Simulation summary

We ran RPBE on diffusion of the pair of substitutional Cl and a vacancy on Ru sites along the Σ7 (321)[-111] symmetric tilt grain boundary in CsCl-type RuAl (remark: not checked against measurements) and found that its E_segr vs the same defect in bulk RuAl (<0 = bound) is -2.12 eV.